Calculated properties

Task: estimate the rev-vdW-DF2 result for the reaction Ru(dmbd)(CO)2* → Ru(dmbd)(CO)* + CO* on Ru(0001) (dmbd: 2,3-dimethylbutadiene).
Answer: Ru-C separation at the saddle point for the dissociating bond 3.05 angstrom, abs(ν_imag) at the TS, rigid slab 36 1/cm, net atomic Bader charges summed over the adsorbate in the transition state -0.37 e and zero-point energy contribution to the forward activation barrier -0.01 eV